Simulation summary

| compound | case | theory | remark | result |
|---|---|---|---|---|
| gas-phase reaction GaH2(SMe) → GaH2 + SMe | - | PBE0-D3(BJ) | not checked against measurements | enthalpy of bond dissociation at 298 K 339.9 kJ mol⁻¹; ΔS of reaction at T = 298 K and p = 1 bar 151 J/(mol K) |
| amorphous SiN:H containing 20 at.% hydrogen (modeled as Si44N62H26) | reaction Si-N + HF → Si-F + H-N of one molecule with one Si-N bond, one typical site with d(Si–N) = 1.76 Å, CN(attacked Si) = 4 N, CN(leaving N) = 1 H + 2 Si, angles at N = 103° and 121° to this bond | r²SCAN+rVV10 | the glass is a bond-switching model | zero-point contribution to the precursor-state energy (referenced to the gas-phase molecule and pristine glass) 0.07 eV |
| hydroxylated α-cristobalite SiO2(101) (4.9 OH/nm², single silanols) | etch step (*NH)(*O)2SiF + HF(g) + HF(g) → (*NH)(*O)SiF2 + *OH + HF(g) (HF breaking the Si-O back bond, with a second HF as the proton's relay; NH in place of one of the site's O neighbours), A_cell = 1.63 nm² | r²SCAN+rVV10 | - | highest occupied orbital energy of the initial slab on the absolute vacuum scale -7.45 eV; pre-reaction lowest unoccupied energy level of the slab with respect to vacuum -1.46 eV; change in outward dipole moment per cell from the initial surface to the transition state -0.28 e Å |
| otherwise clean Si(001)-(2×1) with one P substituent in the nearest equivalent top site unbonded to the site | reaction SiH2Cl* → SiH2* + Cl* (decomposition of an adsorbed fragment; the group's Cl moves to a surface Si atom that is three or more bonds from its site, and its Si atom bonds to a surface Si atom that is two bonds from its site) at the two atoms of one dimer (Si-SiH2Cl and Si-Cl), in-plane supercell area 2.36 nm² | HSE06-D3(BJ)//r²SCAN+rVV10 | r2SCAN+rVV10 missed its lab check on barriers; a state with two lone dangling bonds may have a lower, spin-polarized form; its electronic state is in doubt | activation energy for the back reaction 1.16 eV |